First-principles data

At the r2SCAN with HSE06 band edges level, crystalline Ta$_{3}$NbN$_{4}$ deposited on a-Al$_{2}$O$_{3}$ (remark: a learned potential made the glass; doubtful) shows a p-type barrier height of 4.039 eV.

At the HSE06 + spin-orbit coupling level, Al0.8125Ga0.1875Sb/Al0.5625Ga0.4375Sb on GaSb(001) shows a band offset CBM(second layer) − CBM(first layer) of -0.026 eV, a band offset VBM(first layer) − VBM(second layer) of -0.113 eV, a calculated energy gap of the first layer of 1.371 eV and a calculated energy gap of the second layer of 1.232 eV.

At the r2SCAN with HSE06 band edges level, the HfSn/ZnO(0001) interface (remark: this method failed its lab check) shows an n-type barrier height of -0.66 eV and a p-type barrier height of 3.16 eV.

At the r2SCAN with HSE06 band edges level, largely disordered HfPb deposited on a-Al$_{2}$O$_{3}$, with 7 O/nm² at the interface (remark: a learned potential made the glass; doubtful) shows a p-type barrier height of 4.041 eV.

At the r2SCAN+rVV10 with HSE06 band edges level, SrUO$_{4}$(01$\bar{1}$2) with a ThO$_{2}$(111) overlayer shows a band offset VBM(film) − VBM(substrate) of -0.07 eV and a band offset CBM(film) − CBM(substrate) of 2.60 eV.

According to r2SCAN with HSE06 band edges, Mg$_{3}$Mo deposited on a-HfSiO$_{4}$ (remark: a learned potential made the glass; doubtful) has a p-type barrier height of 5.007 eV.

At the r2SCAN+rVV10 level, Fm-3m TiC(100) on P21/c La2SiO5(010) (remark: this method failed a lab check: work of separation) shows a work of separation of 0.87 J/m².

According to r2SCAN+rVV10 with HSE06 band edges, BaHfN$_{2}$(001) with a BaMgF$_{4}$(010) overlayer has a band offset VBM(film) − VBM(substrate) of -6.29 eV and a band offset CBM(film) − CBM(substrate) of 1.03 eV.